Computed values

ordered In0.5Ga0.5O (R-3m)
functional: r2SCAN meta-GGA
formation energy per atom: -1.6 eV/atom

Zr4SnS8 (R-3m)
functional: r2SCAN meta-GGA
formation energy per atom: -1.6 eV/atom